r2SCAN meta-GGA predicts that an O atom (bonded to 2 Ga and 1 Zn; to 1 In, 2 Ga and 1 Zn without the defect; 3.25 Å from the defect) at an O vacancy holding two H (charge +2; as one H on metal and a hydroxyl; the missing O was bonded to 2 Ga and 1 Zn; nearest metals Ga at 1.8 Å, Ga at 1.9 Å, Zn at 2.5 Å, Zn at 3.9 Å and Ga at 3.9 Å) in a-InGaZnO4 (remark: such values missed their lab check; a learned potential made the glass) has a quadrupole coupling C_Q of ¹⁷O of 3.70 MHz and a field-gradient asymmetry η of 0.57.

HSE06 on r2SCAN geometries gives an O atom (bonded to 2 In and 1 Ga; 3.99 Å from the defect) at an O vacancy (charge +2; the missing O was bonded to 3 In; nearest metals In at 2.3 Å, In at 2.5 Å, In at 2.6 Å, In at 2.6 Å and Ga at 3.5 Å) in amorphous In-Ga oxide (In:Ga = 3:1) (remark: such values missed their lab check; a learned potential made the glass) a quadrupole coupling C_Q of ¹⁷O of 5.81 MHz.

r2SCAN with semicore states predicts that an O atom (bonded to 2 In, 1 Ga and 1 Zn at 1.91 to 2.32 Å) in a-In–Ga–Zn–O with cation ratio In:Ga:Zn = 1:1:2 (quenched, defect-free, sample ID 1) (remark: such values missed their lab check; a learned potential made the glass) has a quadrupole coupling C_Q of ¹⁷O of -1.91 MHz.

r2SCAN meta-GGA predicts that an O atom (bonded to 1 In, 1 Ga and 1 Zn; 3.50 Å from the defect) at an O vacancy (charge +2; the missing O was bonded to 3 In; nearest metals In at 2.3 Å, In at 2.5 Å, In at 2.7 Å, Ga at 3.3 Å and Ga at 3.9 Å) in a-In–Ga–Zn–O with cation ratio In:Ga:Zn = 1:2:1 (remark: such values missed their lab check; a learned potential made the glass) has a quadrupole coupling C_Q of ¹⁷O of 4.61 MHz and a field-gradient asymmetry η of 0.80.

HSE06 on r2SCAN geometries predicts that an O atom (of a hydroxyl; neighbours Zn at 1.97 Å (which has 4 O), In at 2.23 Å (6 O), In at 2.30 Å (5 O); H at 0.987 Å; 0.99 Å from the defect) at interstitial H (charge -1; as a hydroxyl; nearest metals Zn at 2.5 Å, Ga at 2.8 Å, In at 2.8 Å, In at 3.0 Å and In at 3.0 Å) in a-In–Ga–Zn–O with cation ratio In:Ga:Zn = 2:1:1 (remark: such values missed their lab check; a learned potential made the glass; it may ionize in a larger cell; metals trap two of the electrons, and in HSE06 such forms are almost never as stable as charge +1) has a quadrupole coupling C_Q of ¹⁷O of -5.66 MHz and a field-gradient asymmetry η of 0.09.

HSE06 on r2SCAN geometries predicts that an O atom (bonded to 2 In, 1 Ga and 1 Zn; 3.22 Å from the defect) at interstitial H (charge -1; as H on metal; nearest metals In at 1.7 Å, In at 2.4 Å, In at 3.1 Å, Zn at 3.3 Å and Zn at 3.6 Å) in a-In–Ga–Zn–O with cation ratio In:Ga:Zn = 4:2:3 (remark: such values missed their lab check; a learned potential made the glass; usually not the lowest form at this charge) has a quadrupole coupling C_Q of ¹⁷O of -2.42 MHz.

LAK on r2SCAN geometries gives an O atom (bonded to 1 In and 3 Zn at 1.98 to 2.09 Å) in amorphous indium-zinc oxide (1:1 In:Zn) (quenched, defect-free, sample ID 4) (remark: such values missed their lab check; a learned potential made the glass; the sign means little, as η is near 1) a quadrupole coupling C_Q of ¹⁷O of 3.03 MHz.

LAK on r2SCAN geometries gives an O atom (bonded to 4 In; 2.31 Å from the defect) at interstitial H (charge +1; as a hydroxyl; nearest metals In at 2.5 Å, In at 2.6 Å, In at 2.8 Å, Ga at 3.1 Å and In at 3.1 Å) in a-In–Ga–Zn–O with cation ratio In:Ga:Zn = 4:1:1 (remark: such values missed their lab check; a learned potential made the glass) a quadrupole coupling C_Q of ¹⁷O of 1.59 MHz.